First-principles data

[r²SCAN] Ba2InGa3Sn4 (P-4m2), 119Sn Mössbauer parameters: mean isomer shift against CaSnO3 or SnO2 = 2.18 mm/s
[r²SCAN] ThSn2 (Cmcm), 119Sn Mössbauer spectrum: mean isomer shift against CaSnO3 or SnO2 = 2.09 mm/s
[r²SCAN] PdCuSn2 (P21/m), 119Sn Mössbauer parameters: mean isomer shift against CaSnO3 or SnO2 = 2.20 mm/s
[r²SCAN] Cu2InSn (Pmm2), 119Sn Mössbauer parameters: mean isomer shift against CaSnO3 or SnO2 = 2.20 mm/s
[r²SCAN] Ba3SrSn12 (Pmm2), 119Sn Mössbauer parameters: mean isomer shift against CaSnO3 or SnO2 = 2.48 mm/s
[r²SCAN] SrRhIrSn2 (P4/nmm), 119Sn Mössbauer parameters: mean isomer shift against CaSnO3 or SnO2 = 1.66 mm/s
[r²SCAN] In2Ga4Sn3 (C2/m), 119Sn Mössbauer parameters: mean isomer shift against CaSnO3 or SnO2 = 2.60 mm/s
[r²SCAN] Ti2Nb10InSn3 (Pmmm), 119Sn Mössbauer spectrum: mean isomer shift against CaSnO3 or SnO2 = 1.41 mm/s
[r²SCAN] Ag4CuSn3Se8 (C2/m), 119Sn Mössbauer parameters: mean isomer shift against CaSnO3 or SnO2 = 2.54 mm/s
[r²SCAN] Ni4InSn6 (I-42m), 119Sn Mössbauer parameters: mean isomer shift against CaSnO3 or SnO2 = 2.14 mm/s
[r²SCAN] Sr2RhPdSn4 (Amm2), 119Sn Mössbauer spectrum: mean isomer shift against CaSnO3 or SnO2 = 2.03 mm/s
[r²SCAN] La2Pt3AuSn4 (P-4m2), 119Sn Mössbauer parameters: mean isomer shift against CaSnO3 or SnO2 = 1.61 mm/s
[r2SCAN+rVV10] Sn3Sb2Se6 (P-3), 119Sn Mössbauer spectrum: mean isomer shift against CaSnO3 or SnO2 = 3.77 mm/s
[r2SCAN+rVV10] Sn3Bi8 (P-1), 119Sn Mössbauer spectrum: mean isomer shift against CaSnO3 or SnO2 = 2.71 mm/s
[r²SCAN] CaAgSn3 (Cm), 119Sn Mössbauer spectrum: mean isomer shift against CaSnO3 or SnO2 = 2.30 mm/s
[r²SCAN] Tm4Mn4Sn7 (I4/mmm), 119Sn Mössbauer spectrum: mean isomer shift against CaSnO3 or SnO2 = 1.88 mm/s